{"compound": "hexagonal La (0001) with a hexagonal WB2 (0001) overlayer", "method": "r²SCAN+rVV10", "ideal work of separation (W_sep) [J/m2]": 3.52, "shortest film–substrate distance [Å]": 2.61, "Φ(WB2) − Φ(La) [eV]": 2.98}